Calculations on α-Ga2O3 (R-3c) with 1.56 at.% of the Ga sublattice occupied by Ge (6.5×10^20 cm^-3) (without spin-orbit coupling, periodic arrangement of neutral dopant atoms, undoped bulk r2SCAN cell dimensions) with LAK on r²SCAN geometries (remark: the same calculation in HSE06 missed its lab check) yield a rigid-band electron optical effective mass of the undoped host at equal carrier density of 0.377 m0 and a bare plasma frequency ωp of the pristine host under rigid-band n-type doping to the same carrier density of 1.54 eV.
With HSE06 on r²SCAN geometries, we obtain for Bi-doped diamond (Fd-3m) with [Bi] = 2.8×10²¹ cm⁻³ (1.56 at.% on C sites) (without spin-orbit coupling, periodic arrangement of neutral dopant atoms, undoped bulk r2SCAN cell dimensions) (remark: this method missed its lab check) a rigid-band electron optical effective mass of the undoped host at equal carrier density of 0.425 m0 and a bare plasma frequency ωp of the pristine host under rigid-band n-type doping to the same carrier density of 3.00 eV.
With LAK on r²SCAN geometries, we obtain for Si3Ge (space group P-4m2) in which As replaces 0.521% of the Si atoms (1.9×10²⁰ cm⁻³) (ordered-alloy crystal, periodically repeated neutral dopant, C2v site next to 2 Si and 2 Ge, fixed undoped r2SCAN cell, no spin–orbit coupling) (remark: the same calculation in HSE06 missed its lab check; another form is close in energy, and other methods may prefer it; the sampled k-points may miss some valleys) an electron optical mass in the jellium-doped pure host at equal carrier density of 0.444 m0 and an intraband plasma frequency of the pure host at equal electron doping with a homogeneous neutralizing background of 0.765 eV.
Calculations on cubic SrTiO3 (Pm-3m) doped with F on 1.23% of the O sites (6.2×10²⁰ cm⁻³) (without spin-orbit coupling, periodic arrangement of neutral dopant atoms, undoped bulk r2SCAN cell dimensions) with LAK on r²SCAN geometries (remark: the same calculation in HSE06 missed its lab check; forms that distort the whole host were lower) yield a rigid-band electron optical effective mass of the undoped host at equal carrier density of 0.748 m0 and a bare plasma frequency ωp of the pristine host under rigid-band n-type doping to the same carrier density of 1.07 eV.
With TASK on r²SCAN geometries, we obtain for the F-43m phase of BAs with Se-for-As substitution at 6.25% of the As positions (doping level 2.3×10²¹ cm⁻³) (without spin-orbit coupling, periodic arrangement of neutral dopant atoms, undoped bulk r2SCAN cell dimensions) (remark: the same calculation in HSE06 missed its lab check) a rigid-band electron optical effective mass of the undoped host at equal carrier density of 0.388 m0 and a bare plasma frequency ωp of the pristine host under rigid-band n-type doping to the same carrier density of 2.85 eV.
With TASK on r²SCAN+rVV10 geometries, we obtain for N-substituted 2H-MoS2 (P63/mmc, 1.56% of S replaced, N_N = 5.8×10²⁰ cm⁻³) (bulk layered host at its undoped r2SCAN+rVV10 lattice constants, regularly spaced neutral dopants, without spin-orbit effects) (remark: the same calculation in HSE06 missed its lab check) a Drude effective mass of the pure host with as many valence-band holes on a homogeneous negative background of 0.813 m0 and an unscreened free-carrier plasma energy of the dopant-free host under p-type jellium doping to the same carrier concentration of 0.989 eV.